First-principles data

- ZnBeGe2As4 [#5]: r2SCAN volume per atom 21.2 Å³/atom